α-cristobalite SiO₂(101) surface with 4.9 single silanol groups per nm², band of the O-H stretch of weakly hydrogen-bonded OH bonded to Si (4 modes per cell) at the reacting site before the step O-MoOCl3* + H2O → O-MoOCl2(OH)* + HCl (earlier: MoOCl4 binds at O-H and loses Cl as HCl), lateral cell size 1.6 nm² by r2SCAN+rVV10 (remark: such values missed their lab check in r2SCAN+rVV10; rough for a hydrogen-bonded group) -> Morse estimate of the anharmonic vibrational wave number 3555 cm^-1
β-Si₃N₄(0001) surface terminated with 6.0 NH₂ and 6.0 NH per nm², band of the symmetric N-H stretch of weakly hydrogen-bonded NH2 bonded to Si (one mode per cell) at the reacting site before the step N-H* + SiHCl3 → N-SiHCl2* + HCl, lateral cell size 1.5 nm² by r2SCAN+rVV10 (remark: such values missed their lab check in r2SCAN+rVV10; rough for a hydrogen-bonded group) -> Morse estimate of the anharmonic vibrational wave number 3340 cm^-1
OH-terminated amorphous Al₂O₃ (7.2 OH nm⁻²), band of the O-H stretch of hydrogen-bonded OH bonded to two Al (the higher in wavenumber of 2 such; one mode per cell), lateral cell size 1.1 nm² by r2SCAN+rVV10 (remark: such values missed their lab check in r2SCAN+rVV10; one small patch, and a learned potential made the glass; rough for a hydrogen-bonded group) -> Morse estimate of the anharmonic vibrational wave number 3360 cm^-1
4H-SiC(0001), with one OH on each top Si atom, band of the O-H stretch of hydrogen-bonded OH bonded to Si (the 2nd highest in wavenumber of 3 such; one mode per cell) at the reacting site after the step O-H* + Hf(NMe2)4 → O-Hf(NMe2)3* + HNMe2, 1.0 nm² cell by r2SCAN+rVV10 (remark: an idealized termination; the product may have lower forms; rough for a hydrogen-bonded group) -> Morse estimate of the anharmonic vibrational wave number 3238 cm^-1
amorphous InGaZnO4 with 6.9 OH per nm², band of the O-H stretch of hydrogen-bonded OH bonded to two Zn (mixed with the O-H stretch of hydrogen-bonded OH bonded to In and Zn; one mode per cell) at the reacting site before the step O-H* + O-SiH2(NEt2)* → (O)2SiH2* + HNEt2 (earlier: SiH2(NEt2)2 binds at O-H and loses NEt2 as HNEt2), 1.2 nm² cell by r2SCAN+rVV10 (remark: such values missed their lab check in r2SCAN+rVV10; one small patch, and a learned potential made the glass; rough for a hydrogen-bonded group) -> Morse estimate of the anharmonic vibrational wave number 3449 cm^-1